1. polar o-phase (Pca21) Hf0.5Zr0.5O2 (100) film with 6 layers of metal ions and vacuum on both sides, polar axis: c, ordering: alternate Hf/Zr planes, surface substitution: O → NH, count on each face: 1 per 26 Å² cell: r2SCAN+rVV10 (remark: not checked against measurements; the bare film is only metastable; sensitive to the arrangement of H) ΔIP vs. bare film (bulk VBM reference, mean of both surfaces) -1.05 eV
2. polar o-phase (Pca21) ZrO2 (101) film with 8 layers of metal ions and vacuum on both sides, c as the polar axis, uptake of 1 HF per surface in a 37 Å² cell: r2SCAN+rVV10 (remark: not checked against measurements; the bare film is only metastable; it may have no barrier to the lower form; sensitive to the arrangement of H; only metastable) ΔIP vs. bare film (bulk VBM reference, mean of both surfaces) 0.92 eV